1. ZnMnHg₂S₂Se₂ (Cm): HSE06 hybrid DFT (remark: not the ground state) magnetic moment per atom 0.62 μB/atom